First-principles data

According to r2SCAN meta-GGA, Cl segregants at the asymmetric 52.2° Σ75 (3 -4 0)/(2 -11 10) grain boundary in fcc Rh (lowest arrangement found, 3.69 solute atoms per nm²) (remark: not checked against measurements; the solute changed the boundary's structure) has a segregation energy from its most stable site in bulk Rh, mean per solute atom (negative if bound) of -2.60 eV.